Calculated properties

With HSE06, we obtain for Se₂Te (C2) a calculated band gap of 1.2 eV.
With HSE06, we obtain for Ag₃As₂Rb₃ (R3̄m) a calculated band gap of 1.9 eV.
With r2SCAN+rVV10, we obtain for Cl₈S₃Se₃Ti₅ (P3) an energy of formation of -1.6 eV per atom.
In experiments on PdF2 (tetragonal, P42/mnm), the density is 5.8 g/cm³. With PBE0, we obtain for palladium(II) fluoride (I4₁/amd) a calculated least direct gap of 4.45 eV and a density of 5.16 g/cm³.
Calculations on SrCr4O6 (P21/m) with r2SCAN+U (remark: the magnetic order is undecided) yield a net moment of 0.0 μB per atom.
With PBE, we obtain for As₂LaS₂Th (P4mm) a volume of 23 Å³ per atom.
Calculations on CrB-type SrGe (Cmcm) with PBE yield a net moment of 0.0 μB per atom.
Calculations on cobalt oxyhydroxide (Pca2₁) with r2SCAN yield an energy of formation of -1.2 eV per atom.
Calculations on hemimorphite (Zn₄Si₂O₇(OH)₂·H₂O) with HSE06 yield a calculated band gap of 5.3 eV.
Calculations on F₄RbSc (Cmc2₁) with r2SCAN+rVV10 yield an energy of formation of -3.9 eV per atom.
With PBE, we obtain for LiSc3Al2 (P-3m1) a net moment of 0.0 μB per atom.
With r2SCAN+U, we obtain for GdGeNaO₆Ti (P1̄) a largest atomic moment of 6.87 μB, a magnetisation of 0.00 T and a lead of parallel spins over the best other order of -1 meV per magnetic atom.
With r2SCAN+U, we obtain for Al₃Li₃Ni₄O₁₀ (Pm) an energy of formation of -2.3 eV per atom.
Calculations on BiCsRa (P4/nmm) with r2SCAN+rVV10 yield a volume of 56 Å³ per atom.
Calculations on AsIrSb (P2₁/c) with r2SCAN yield a volume of 20 Å³ per atom.
Calculations on NaCl-type cadmium sulfide with an optimally tuned hybrid (PBE-based) yield a tuned share of exact exchange at short range of 24.2 % and a spread of the Wannier function that it's tuned on of 3.13 Å².